We ran HSE06@PBE on a (001) film of magnesium telluride (about 12 Å thick, with S for the outermost Te) and found that its conduction band minimum below the vacuum level is 3.29 eV.

When In substituting for Ge (site 7 of 8) in SnGe4Si [P3m1] (1 in 24) is calculated with PBE (remark: doubtful), the energy of substitution is 0.36 eV.

We ran WC on the (010) surface of SnGeSi4 [Cm] (4.0 Å film, hydrogen-capped) and found that its IP is 4.98 eV.

We ran PBEsol on a neutral In vacancy defect in L12 In3Sc (32-atom cell, Sc-rich) and found that its formation energy is 0.18 eV.

We ran r2SCAN on MnCoPd3Pt3 [P-4m2] and found that its DOS within ~0.4 eV of EF is 0.709 states/eV per atom, its spin polarization near EF is -14.10 % and its maximum spin magnetic moment on a single atom is 4.029 μB.

When InGaPSb [P3m1] is calculated with PBEsol, the volume is 27.0 Å³ per atom.

We ran PBEsol on the (100) surface of t-hafnium dioxide (5.3 Å film) (remark: doubtful) and found that its average nearest-neighbor distance is 2.088 Å and its shortest interatomic distance is 2.042 Å.

When antimony(III) sulfide [R-3m] is calculated with PBE+D3(BJ) (remark: doubtful: the gap is so narrow that the bands may be inverted), the electron effective mass m* is 0.17 m_0.

When a neutral Si-on-Pt antisite defect (site 1 of 2) in Pt4YLaSi4 [Cmmm] (30-atom cell) is calculated with PBEsol, the average nearest-neighbor outward relaxation at the defect site is -0.044 Å and the largest displacement of a host atom is 0.062 Å.

We ran PBEsol on the (11-20) surface of wurtzite indium mononitride [P6_3mc] (3.5 Å film) and found that its specific surface energy is 1.22 J/m^2.

We ran PBEsol on the (010) surface of M'-yttrium orthotantalate (10.8 Å film) and found that its IP is 7.62 eV.

We ran PBE+D3 on a neutral As vacancy defect in CuPt-ordered GaAs0.5Sb0.5 [R3m] (28-atom cell, from the pure elements) (remark: doubtful: it includes the strain energy of another functional's geometry) and found that its formation energy is 2.14 eV.

When ordered In0.75Al0.25As0.25P0.5Sb0.25 [Ima2] is calculated with PET-MAD-S 1.6 (machine-learned potential), the longitudinal acoustic velocity (polycrystalline average) is 4.446 km s⁻¹, the S-wave velocity of the polycrystalline material is 2.389 km s⁻¹ and the Debye temperature ΘD from the average sound velocity is 264.1 K.

When Bi substituting for Ge (site 1 of 3) in ordered Sn0.5Ge1.5SiN4 [Pm] (1 in 6) is calculated with PBE, the lattice parameter along the a axis is 8.209 Å, the unit-cell edge length b is 3.152 Å, the cell length c is 8.155 Å, the average distance from the dopant site to its 4 nearest neighbors is 2.167 Å and the per-atom volume change ΔV/V0 is 3.587 %.

We ran PBE+D3(BJ) on a sheet of SnTaS4 [P2/m] (3 layers) and found that its energy of cleavage is 0.45 J/m^2.

We ran HSE06+D3(BJ) on the (111) surface of cuprite-type argentous oxide (8.2 Å film) and found that its calculated electronic band gap is 1.54 eV. In the lab, bulk Ag2O (Pn-3m) shows a band gap of 1.2 eV (300 K).

We ran optB88-vdW on the (111) surface of bcc Fe [Im-3m] (5.6 Å film) and found that its net spin moment is 2.36 μB per atom.

When Zn substituting for In in InBSb2 [P-4m2] (25% Zn) is calculated with WC, the DOS within ~0.4 eV of EF is 0.222 states/eV per atom.

When a sheet of In8Se5S3 [Cm] (1 layer) is calculated with PBE+D3(BJ), the conduction band minimum below the vacuum level is 4.35 eV.

When Mg substituting for Tl in ZnTlY3P4 [P-43m] (1 in 4) is calculated with PBE, the lattice parameter along the a axis is 6.435 Å, the average distance from the dopant site to its 4 nearest neighbors is 2.793 Å and the per-atom volume change ΔV/V0 is -2.439 %.

We ran AM05 on C substituting for N (next to 3 Si) in ordered Ge1.5Si1.5N4 [R3] (1 in 16) (remark: doubtful: it includes the strain energy of another functional's geometry) and found that its energy of substitution is 2.92 eV.

When the (001) surface of Fe2MoB4 [Immm] (12.5 Å film) is calculated with LDA, the net spin moment is 0.29 μB per atom.

We ran PBEsol on a neutral P vacancy defect (site 3 of 5) in Ga6P5As [P3m1] (36-atom cell) (remark: doubtful) and found that its net spin magnetic moment per cell is 0.499 μB and its maximum spin magnetic moment on a single atom is 0.054 μB.

When AlGa2P2Sb [P3m1] is calculated with PBEsol (remark: doubtful), the c44 is 35.58 GPa, the Poisson's ratio (Voigt–Reuss–Hill average) is 0.286, the Vickers hardness (empirical model) is 5.356 GPa, the longitudinal acoustic velocity (polycrystalline average) is 5.279 km s⁻¹, the S-wave velocity of the polycrystalline material is 2.892 km s⁻¹ and the Debye temperature ΘD from the average sound velocity is 338.3 K.

We ran PBE on PtSeTe [P-3m1] (remark: doubtful) and found that its cell length c is 10.47 Å.

We ran r2SCAN on the (10-10) surface of molybdenum mononitride [P6_3/mmc] (7.4 Å film) and found that its DOS within ~0.2 eV of EF is 0.560 states/eV per atom.

We ran PET-MAD-S 1.6 (machine-learned potential) on In substituting for Ir (site 2 of 2) in Ir3RhO8 [Cmmm] (1 in 6) and found that its energy of substitution is -1.01 eV.

When Pb substituting for Al in lithium aluminum disulfide [P3m1] (1 in 9) is calculated with LDA (remark: doubtful: it includes the strain energy of another functional's geometry), the energy of substitution is 2.31 eV.

When a neutral Zn vacancy in zinc-blende ZnSe [F-43m] (32-atom cell, Zn-rich) is calculated with RPBE (remark: doubtful: it includes the strain energy of another functional's geometry), the formation energy is 2.44 eV.

We ran HSEsol on Pb substituting for Sc (site 2 of 2) in Sc2CdS4 [I-4] (1 in 10) and found that its calculated largest gap near EF is 1.480 eV, its calculated electronic gap between occupied and empty levels is 0.761 eV, its net spin magnetic moment per cell is 1 μB and its maximum spin magnetic moment on a single atom is 0.123 μB. When undoped Sc2CdS4 (spinel, Fd-3m) is measured, the band gap is 2.3 eV.

When the (11-20) surface of cesium hexafluorobromate(V) [R-3] (4.0 Å film) is calculated with PBE (remark: doubtful: it includes the strain energy of another functional's geometry), the specific surface energy is 0.06 J/m^2.

We ran PBEsol on the (10-10) surface of TaW2N3 [P-62m] (12.9 Å film) and found that its average nearest-neighbor distance is 2.138 Å, its z_max − z_min of the slab's atomic positions is 11.30 Å and its shortest interatomic distance is 2.035 Å.